TaSiGe (P3$_{1}$12); PET-OMat-S (machine-learned potential); compression modulus 166 GPa